Simulation summary

- cubic ordered AlSb₀.₁₂₅As₀.₈₇₅ [F4̄3m], substitutional La on the Al site, ordered alloy, 16e site, 4 As neighbours at a mean 2.48 Å: DD-RSH-CAM distance from the La atom to its nearest neighbour, As (charge 0) 2.82 Å, displacement of the La atom from the lattice site (charge 0) 0.81 Å